Formula & Symmetry & Method & Remark & Energy of mixing from InAlO3 and GaAlO3 in the R3c structure [meV/atom] \\
\hline
rhombohedral ordered In$_{0.5}$Ga$_{0.5}$AlO$_3$ & R3 & r2SCAN & doubtful: it includes the strain energy of another functional's geometry & 17.84 \\